First-principles data

r2SCAN meta-GGA predicts that CaGe2N4Zn in I-4 has a rigidity modulus of 59.6 GPa, a Young modulus of 157 GPa, a Poisson ratio of 0.32, a volumetric mass density of 5.12 g/cm³, a bulk modulus −V(∂P/∂V) of 131 GPa and an elastic anisotropy (universal index) of 3.8.
r2SCAN meta-GGA predicts that Al2Ga2GeO8 in C2/m has a rigidity modulus of 98.0 GPa, a Young modulus of 249 GPa, a Poisson ratio of 0.27, a volumetric mass density of 4.91 g/cm³, a bulk modulus −V(∂P/∂V) of 172 GPa and an elastic anisotropy (universal index) of 0.59.
r2SCAN+rVV10 predicts that In2GeTe in I-42d has a rigidity modulus of 20.8 GPa, a Young modulus of 54.1 GPa, a Poisson ratio of 0.30, a volumetric mass density of 5.54 g/cm³, a bulk modulus −V(∂P/∂V) of 45.4 GPa and an elastic anisotropy (universal index) of 0.65.
r2SCAN meta-GGA gives CuLa2O12Sr2Ti3 in P4/mmm a rigidity modulus of 68.7 GPa, a Young modulus of 176 GPa, a Poisson ratio of 0.28, a volumetric mass density of 5.60 g/cm³, a bulk modulus −V(∂P/∂V) of 128 GPa and an elastic anisotropy (universal index) of 0.89.